Simulation summary

C15 NaPt₂ (space group Fd3̄m), neutral O at an interstitial site, supercell of 24 atoms
functional: rSCAN
density of states within about 0.4 eV of the Fermi energy: 0.408 states/eV per atom